Calculations on a Ga-on-Pb substitution (GaPb) in vacancy-ordered double perovskite caesium hexachloroplumbate(IV) (1 in 4) with GGA-PBE yield a computed largest gap near EF of 2.393 eV and a computed gap between the highest occupied and lowest unoccupied levels of 0.000 eV.